Simulation summary

HSE06 run on W2SSe3 (Imm2), neutral Se vacancy (site 3 of 3), 24-atom cell, from the pure elements (remark: doubtful: it includes the strain energy of another functional's geometry) finished: formation energy E_f = 3.04 eV
r2SCAN+rVV10 run on CsPdO₆I (P312), neutral Kr in an interstitial position, relative to the pure elements, supercell of 27 atoms (remark: doubtful: it includes the strain energy of another functional's geometry) finished: formation energy E_f = 0.77 eV
PBEsol run on Pd3AuSn2Sb6 (R-3), neutral Sb-on-Sn antisite, 24-atom cell, from the pure elements finished: formation energy E_f = -0.17 eV
r2SCAN+SOC run on Ir₃B₂ (iridium boride) (Fdd2), neutral Ir vacancy (site 2 of 2), 30-atom cell, B-rich growth conditions (remark: doubtful: it includes the strain energy of another functional's geometry) finished: formation energy E_f = 1.68 eV
r2SCAN run on RbK2Ag3Sb2 (R-3m), neutral K vacancy, 32-atom cell, from the pure elements finished: formation energy E_f = 2.21 eV
vdW-DF run on Sr₂CaLaIr intermetallic (P4/mmm), neutral Sr vacancy, relative to the pure elements, supercell of 30 atoms (remark: doubtful: it includes the strain energy of another functional's geometry) finished: formation energy E_f = 0.97 eV
PET-OMat-S (machine-learned potential) run on Pd₇Ag intermetallic (Fm3̄m), neutral Ag on the Pd site (next to 12 Pd), 32-atom cell, Ag-rich growth conditions finished: formation energy E_f = -0.15 eV
r2SCAN+rVV10 run on FrMnBr3 (P63/mmc), neutral Mn interstitial, 30-atom cell, from the pure elements (remark: not the ground state) finished: formation energy E_f = 3.41 eV
r2SCAN+D3(BJ)-ATM run on In2Ga2BAs5 (Cm), neutral In-on-As antisite (site 1 of 5), 50-atom cell, from the pure elements (remark: doubtful: it includes the strain energy of another functional's geometry) finished: formation energy E_f = 1.54 eV
r2SCAN+rVV10 run on TiMo₃S₂Se₆ (P3m1), neutral S vacancy (site 2 of 2), relative to the pure elements, supercell of 48 atoms finished: formation energy E_f = 3.72 eV
TM run on InGa3P2Sb2 (P-4m2), neutral P vacancy, 32-atom cell, from the pure elements (remark: doubtful: it includes the strain energy of another functional's geometry) finished: formation energy E_f = 2.49 eV
HSE06 run on Ca₂RhPd₃Ge₄ (calcium rhodium palladium germanide) (P4̄m2), neutral Rh vacancy, relative to the pure elements, supercell of 40 atoms (remark: doubtful: it includes the strain energy of another functional's geometry) finished: formation energy E_f = 2.43 eV
PBEsol run on ordered Sn₀.₆Si₀.₄ (Imma), neutral Si vacancy (site 1 of 2), 30-atom cell, Sn-rich growth conditions (remark: doubtful: a label or description may not fit the structure that was computed) finished: formation energy E_f = 0.66 eV
PET-MAD-S 1.6 (machine-learned potential) run on InB5P3As3 (Cm), neutral B vacancy (site 2 of 5), 36-atom cell, from the pure elements finished: formation energy E_f = 0.86 eV
r2SCAN+rVV10 run on La₃Pt₃Ge (lanthanum platinum germanide) (P1̄), neutral La vacancy (7-fold site), relative to the pure elements, supercell of 28 atoms finished: formation energy E_f = 3.56 eV
LDA run on InGa₆P₂As₅ (Cm), neutral Ga vacancy (site 6 of 6), relative to the pure elements, supercell of 42 atoms (remark: doubtful: it includes the strain energy of another functional's geometry) finished: formation energy E_f = 3.40 eV
MACE-MPA-0 (machine-learned potential) run on SnSi6 (C2/m), neutral Sn-on-Si antisite (site 5 of 6), 42-atom cell, Sn-rich finished: formation energy E_f = 0.39 eV
LDA run on GaAl₆N₃P₄ (R3m), neutral N vacancy (next to 3 Al and 1 Ga), relative to the pure elements, supercell of 42 atoms (remark: doubtful: it includes the strain energy of another functional's geometry) finished: formation energy E_f = 3.28 eV
PBEsol run on Be₂Zn₃S₃Se₂ (R3m), neutral S vacancy (next to 3 Be and 1 Zn), relative to the pure elements, supercell of 40 atoms finished: formation energy E_f = 4.43 eV
PBEsol run on Zr₃Ni₈Al intermetallic (Cm), neutral Ni vacancy (site 1 of 4), relative to the pure elements, supercell of 36 atoms finished: formation energy E_f = 1.96 eV
PBEsol run on Hg3ZnS4 (P-43m), neutral Zn vacancy, 32-atom cell, from the pure elements finished: formation energy E_f = 3.47 eV
PBEsol run on Sc6PTe3Se2 (C2/m), neutral Te-on-Se antisite, 36-atom cell, from the pure elements finished: formation energy E_f = 1.19 eV
PET-OMAD-S (machine-learned potential) run on In₅P₂AsSb₂ (Cm), neutral In vacancy (next to 2 As and 2 P), relative to the pure elements, supercell of 30 atoms finished: formation energy E_f = 3.39 eV
LDA run on V₂W₃N₅ (vanadium tungsten nitride) (P6̄m2), neutral vanadium on the W site (site 2 of 2), relative to the pure elements, supercell of 40 atoms (remark: doubtful: it includes the strain energy of another functional's geometry) finished: formation energy E_f = -2.34 eV